{"compound": "amorphous Si20Ge18Sb6S56", "method": "a learned potential", "density (d) [g/cc]": 2.446, "atomic number density [atoms/nm³]": 33.510, "average coordination": 2.803}
{"compound": "amorphous Hf64Zr36 oxide", "method": "r²SCAN+rVV10", "remark": "a learned potential made the glass", "mass per unit volume [g/cc]": 8.020, "Young's modulus E [GPa]": 147.718, "avg. CN of cations": 6.395, "average bond length [angstrom]": 2.114, "formation energy [eV per atom]": -3.696}
{"compound": "non-crystalline Ge₃₃S₂₈Te₂₂Sb₁₇", "method": "r²SCAN+rVV10", "remark": "a learned potential made the glass", "mass per unit volume [g/cc]": 4.756, "Young's modulus E [GPa]": 27.321, "mean coordination number ⟨r⟩": 2.863, "average bond length [angstrom]": 2.563, "formation energy [eV per atom]": -0.064}
{"compound": "amorphous P10Te90", "method": "r²SCAN+rVV10", "remark": "a learned potential made the glass", "volumetric mass density [g/cc]": 5.58}
{"compound": "non-crystalline Zr₀.₄₇Al₀.₃₁Hf₀.₁₁Y₀.₁₁O₀.₈N₀.₆₆", "method": "r²SCAN+rVV10", "remark": "a learned potential made the glass", "volumetric mass density [g/cc]": 5.49}
{"compound": "non-crystalline Al₂O₃-Nb₂O₅ (molar ratio 83:17)", "method": "r²SCAN+rVV10", "remark": "a learned potential made the glass", "mass per unit volume [g/cc]": 3.626, "Young's modulus E [GPa]": 147.989, "avg. CN of cations": 4.871, "average bond length [angstrom]": 1.852, "formation energy [eV per atom]": -3.140}
{"compound": "non-crystalline SnO₂-MgO-Ga₂O₃ (molar ratio 60:28.9:11.1)", "method": "r²SCAN+rVV10", "remark": "a learned potential made the glass", "volumetric mass density [g/cc]": 5.68}
{"compound": "non-crystalline Ta₂O₅-La₂O₃ (molar ratio 67:33)", "method": "r²SCAN+rVV10", "remark": "a learned potential made the glass", "volumetric mass density [g/cc]": 7.24}
{"compound": "non-crystalline As₄₆Se₃₃Si₂₁", "method": "r²SCAN+rVV10", "remark": "a learned potential made the glass", "mass per unit volume [g/cc]": 3.943, "Young's modulus E [GPa]": 20.195, "mean coordination number ⟨r⟩": 2.883, "average bond length [angstrom]": 2.393, "formation energy [eV per atom]": -0.113}
{"compound": "amorphous Si50Ca39Mg11 oxide", "method": "r²SCAN+rVV10", "remark": "a learned potential made the glass", "mass per unit volume [g/cc]": 2.783, "Young's modulus E [GPa]": 77.417, "avg. CN of cations": 4.971, "average bond length [angstrom]": 2.050, "formation energy [eV per atom]": -3.175}
{"compound": "non-crystalline Te₆₇Ge₂₂Si₁₁", "method": "a learned potential", "density (d) [g/cc]": 4.970, "atomic number density [atoms/nm³]": 28.626, "average coordination": 2.716}
{"compound": "a-Fe₅₈B₂₄Co₁₈", "method": "DFT (r2SCAN)", "remark": "a learned potential made the glass", "volumetric mass density [g/cc]": 7.48}
{"compound": "non-crystalline Te₈₀As₁₃Si₇", "method": "r²SCAN+rVV10", "remark": "a learned potential made the glass", "mass per unit volume [g/cc]": 5.298, "Young's modulus E [GPa]": 17.180, "mean coordination number ⟨r⟩": 2.373, "average bond length [angstrom]": 2.706, "formation energy [eV per atom]": 0.098}
{"compound": "non-crystalline SiO₂-GeO₂-ZnO-TiO₂ (molar ratio 56:25:12:7)", "method": "r²SCAN+rVV10", "remark": "a learned potential made the glass", "mass per unit volume [g/cc]": 2.885, "Young's modulus E [GPa]": 53.232, "avg. CN of cations": 4.034, "average bond length [angstrom]": 1.710, "formation energy [eV per atom]": -2.517}
{"compound": "amorphous Ga50In27Sn23 oxide", "method": "r²SCAN+rVV10", "remark": "a learned potential made the glass", "volumetric mass density [g/cc]": 6.14}
{"compound": "non-crystalline W₅₅P₂₄Si₂₁", "method": "DFT (r2SCAN)", "remark": "a learned potential made the glass", "volumetric mass density [g/cc]": 12.6}
{"compound": "non-crystalline HfO₂-TiO₂-Y₂O₃ (molar ratio 46.6:39.8:13.6)", "method": "r²SCAN+rVV10", "remark": "a learned potential made the glass", "mass per unit volume [g/cc]": 6.616, "Young's modulus E [GPa]": 126.102, "avg. CN of cations": 6.211, "average bond length [angstrom]": 2.103, "formation energy [eV per atom]": -3.628}
{"compound": "non-crystalline W₅₂B₂₀P₁₉Si₉", "method": "DFT (r2SCAN)", "remark": "a learned potential made the glass", "mass per unit volume [g/cc]": 12.977, "mean coordination number ⟨r⟩": 10.159, "average bond length [angstrom]": 2.621, "formation energy [eV per atom]": 0.066}
{"compound": "amorphous La41Si40Zr19 oxide", "method": "r²SCAN+rVV10", "remark": "a learned potential made the glass", "volumetric mass density [g/cc]": 4.84}
{"compound": "non-crystalline ZrO₂-La₂O₃-HfO₂ (molar ratio 60.2:13.6:26.1)", "method": "r²SCAN+rVV10", "remark": "a learned potential made the glass", "mass per unit volume [g/cc]": 6.570, "Young's modulus E [GPa]": 129.055, "avg. CN of cations": 6.642, "average bond length [angstrom]": 2.227, "formation energy [eV per atom]": -3.714}
{"compound": "non-crystalline Ta₂O₅-SiO₂-Nb₂O₅ (molar ratio 69.6:26.1:4.3)", "method": "r²SCAN+rVV10", "remark": "a learned potential made the glass", "mass per unit volume [g/cc]": 6.486, "Young's modulus E [GPa]": 86.164, "avg. CN of cations": 5.301, "average bond length [angstrom]": 1.909, "formation energy [eV per atom]": -2.998}
{"compound": "amorphous Ti62Ta31Ni7", "method": "DFT (r2SCAN)", "remark": "a learned potential made the glass", "mass per unit volume [g/cc]": 8.717, "mean coordination number ⟨r⟩": 12.377, "average bond length [angstrom]": 2.902, "formation energy [eV per atom]": 0.085}
{"compound": "non-crystalline S₅₂Ge₂₈Se₂₀", "method": "r²SCAN+rVV10", "remark": "a learned potential made the glass", "volumetric mass density [g/cc]": 3.05}
{"compound": "amorphous Zr53Al36Ta11 oxide", "method": "r²SCAN+rVV10", "remark": "a learned potential made the glass", "volumetric mass density [g/cc]": 5.19}
{"compound": "non-crystalline Se₆₀Si₄₀", "method": "r²SCAN+rVV10", "remark": "a learned potential made the glass", "volumetric mass density [g/cc]": 3.20}
{"compound": "amorphous Hf49Al29Zr22 oxynitride with 45% N", "method": "r²SCAN+rVV10", "remark": "a learned potential made the glass", "mass per unit volume [g/cc]": 7.335, "Young's modulus E [GPa]": 159.754, "avg. CN of cations": 5.420, "average bond length [angstrom]": 2.076, "formation energy [eV per atom]": -2.622}
{"compound": "non-crystalline ZnO-SnO₂-In₂O₃ (41.3 mol% SnO₂ and 11.7 mol% In₂O₃, balance ZnO)", "method": "r²SCAN+rVV10", "remark": "a learned potential made the glass", "mass per unit volume [g/cc]": 6.360, "Young's modulus E [GPa]": 112.243, "avg. CN of cations": 5.198, "average bond length [angstrom]": 2.066, "formation energy [eV per atom]": -1.695}
{"compound": "non-crystalline Ta₂O₅-MgO (molar ratio 47.1:52.9)", "method": "r²SCAN+rVV10", "remark": "a learned potential made the glass", "volumetric mass density [g/cc]": 6.83}
{"compound": "non-crystalline Te₇₉Si₁₁Ge₁₀", "method": "a learned potential", "density (d) [g/cc]": 5.088, "atomic number density [atoms/nm³]": 27.568, "average coordination": 2.541}
{"compound": "amorphous Si37Te40Se23", "method": "r²SCAN+rVV10", "remark": "a learned potential made the glass", "volumetric mass density [g/cc]": 3.96}
{"compound": "non-crystalline In₂O₃/Ga₂O₃-doped SnO₂ (14.1 mol% In₂O₃ and 3.5 mol% Ga₂O₃)", "method": "r²SCAN+rVV10", "remark": "a learned potential made the glass", "mass per unit volume [g/cc]": 6.586, "Young's modulus E [GPa]": 123.407, "avg. CN of cations": 5.754, "average bond length [angstrom]": 2.078, "formation energy [eV per atom]": -1.770}
{"compound": "a-Zr₆₅Fe₃₅", "method": "DFT (r2SCAN)", "remark": "a learned potential made the glass", "mass per unit volume [g/cc]": 6.883, "mean coordination number ⟨r⟩": 12.39, "average bond length [angstrom]": 3.006, "formation energy [eV per atom]": 0.096}